Simulation summary

Fe6CGe2 (P-62m) by PBEsol -> volume 10.7 Å³ per atom
Cu2Si3 (P-3m1) by PET-OMAD-S (machine-learned potential) -> volume 14.2 Å³ per atom